First-principles data

compound & space group & case & method & remark & result \\
\hline
BH* + * → B* + H* on Mo(321), with * a surface site & - & - & RPBE//rev-vdW-DF2 & - & energy barrier for the surface reaction from the adsorbed initial state 0.39 eV \\
amorphous In-Zn oxide (In:Zn = 1:3) & - & Zn atom (bonded to 4 O; 2.64 Å from the defect) at an O vacancy (charge +2; the missing O was bonded to 4 Zn; nearest metals Zn at 2.4 Å, Zn at 2.5 Å, Zn at 2.6 Å, Zn at 2.6 Å and Zn at 3.3 Å) & HSE06 on r2SCAN geometries & such values missed their lab check; a learned potential made the glass; includes a lasting rearrangement of the glass; the sign means little, as η is near 1 & electric quadrupole interaction constant C_Q(⁶⁷Zn) -23.8 MHz \\
fluorinated α-phase Al$_{2}$O$_{3}$(0001) with 15.3 F per square nanometre & - & ligand transfer F* + AlCl3 → Cl* + AlFCl2, which hands Cl to a top Al atom (originally bonded to 3 O and 3 F), 1.37 nm² cell & rev-vdW-DF2//r2SCAN+rVV10 & r2SCAN+rVV10 missed its lab check on barriers; a surface atom is also pulled from its site; the product has a lower form & overall barrier height with desorption, max(E$_{j}$ − E$_{i}$) for state j after state i 2.56 eV \\
rearranged bare (010)-oriented beta-Ga$_{2}$O$_{3}$ surface after adsorbing 10.2 × 10¹⁴ H atoms/cm² & - & reaction H(g) → H(surface), 1.37 nm² cell & HSE06//r2SCAN+rVV10 & not checked against measurements; a rebuilt layer, which a real surface needn't reach & cumulative average reaction energy up to this coverage, starting from zero -2.79 eV \\
stack of amorphous HfO2 on monolayer MoS2 & - & interface 1 & HSE06+D3(BJ) & one small model of the interface; this method missed its lab check & valence band offset (VBM of monolayer MoS2 less that of amorphous HfO2) 0.82 eV; conduction band offset (CBM of amorphous HfO2 less that of monolayer MoS2) 2.62 eV \\
gaseous Rh(allyl)(CO)3⁺ & - & doublet, cation of: (allyl)tricarbonylrhodium & ωB97X-D3(BJ) & - & lowest CO ligand spin population (Hirshfeld) 0.04; Hirshfeld spin pop. per CO ligand (max) 0.10 \\
zinc-blende SiGe & F-43m & N on Si's site, an ordered alloy, charge 0, spin 1/2, about Td symmetry, nucleus: Si with 4 Ge at 2.40 to 2.42 Å, 6.2 Å from the atom with the most spin, mean of 12 alike & r2SCAN on HSE06 geometries & the isotropic part lacks core polarization & Fermi-contact hyperfine coupling a for silicon-29 -12.8 MHz; ²⁹Si anisotropic hyperfine parameter b (with A∥ = a + 2b) -0.71 MHz \\
gaseous RhF4⁺ & - & singlet, cation of: rhodium tetrafluoride & B2GP-PLYP-D3(BJ)//ωB97X-D3(BJ) & a ground state's spin is unsure & E$_{el}$(S = 1) − E$_{el}$(S = 0) 0.30 eV \\
CH$_{3}$CHCH$_{2}$ on Al/Sc-terminated Al$_{3}$Sc(111) & - & - & rev-vdW-DF2 & this method missed its lab check & adsorbate binding energy (negative = attractive) -0.87 eV; reaction energy of formation from gaseous CH$_{4}$ and gaseous H$_{2}$ 1.96 eV \\
gas-phase reaction Zr(nBu)(NMe2)3 → ZrH(NMe2)3 + C4H8 & - & C4H8: 1-butene & PBE0-D3(BJ) & not checked against measurements & one-step activation enthalpy at 298 K 126.2 kJ/mol; molar entropy of activation for one step at 298 K and 1 bar -14 J/(mol K) \\
gas-phase protolysis NiCp2 + CH3OH → Ni(CH3O)Cp + CpH & - & - & transition-state theory with Eckart tunneling on PW6B95-D3(BJ)//ωB97X-D3(BJ) & the same calculation in ωB97M-V missed its lab check on rates & log10 of the bimolecular rate constant in cm³/(molecule·s) at 100 °C (high-pressure limit) -28.1; log10 of the bimolecular rate constant in cm³/(molecule·s) at 200 °C (high-pressure limit) -25.0; log10 of the bimolecular rate constant in cm³/(molecule·s) at 300 °C (high-pressure limit) -23.0; log10 of the bimolecular rate constant in cm³/(molecule·s) at 400 °C (high-pressure limit) -21.5 \\
reaction of the F⁻ anion with GeCl(OH)$_{2}$–OGeH$_{3}$ (model compound for GeO$_{2}$) that cleaves the Ge–O linkage in water & - & 3 further explicit waters, etchant at 1 mol/L, an alternative to the lowest path found, associative path & ωB97M-V/C-PCM//B3LYP-D4 & this method missed its lab check & Gibbs energy of activation at 25 °C taken as the largest increase from the reactants or any preceding minimum 82.4 kJ/mol \\
amorphous Si3N4 with 4.3 NH2 and 4.3 NH per nm² & - & 1-octanethiol adsorbed, 2.33 nm² cell, gas at 10 Pa & transition-state theory on ωB97M-V//r2SCAN+rVV10 & not checked against measurements; one patch of a glass that a learned potential made; the slab has a lower form & log10 θ$_{mol}$,eq (fractional, non-reactive) at 250 °C -5.5 \\
antipolar orthorhombic Hf$_{0.5}$Zr$_{0.5}$O$_{2}$ (space group Pbca) in which aluminum and silicon substitute for 12.5% and 6.25% of the cations, respectively, and 3.12% of the oxygen sites are left empty to compensate & - & stress-free, one quasi-random Hf13Zr13Al4Si2O62 cell & HSE06 on r2SCAN+rVV10 geometries & not checked against measurements; the polar phase is strongly distorted & total energy difference with respect to the polar Pca2_1 polymorph -13.8 meV per formula unit \\
solid Ni(C7H14NS2)2 (C7H14NS2 has SMILES CCCCN(CC)C(=S)[S-]) & - & molecular crystal, space group P21/c, 2 formula units per primitive cell & r2SCAN-D4//rev-vdW-DF2 & the same calculation in rev-vdW-DF2 missed its lab check on differences between like compounds & vibrationless sublimation energy Δ$_{sub}$E at 0 K 176.5 kJ/mol; molar sublimation enthalpy Δ_subH_m(298 K) 173.3 kJ/mol; D4 term of the sublimation energy excluding zero-point and thermal effects 104.3 kJ/mol \\
gaseous Ta(NEtMe) & - & name: (ethylmethylamido)tantalum & PBE0-D3(BJ)//ωB97X-D3(BJ) & not checked against measurements; not a one-electron transition, so may not be a spectrum's first strong band & IP_vert 6.37 eV \\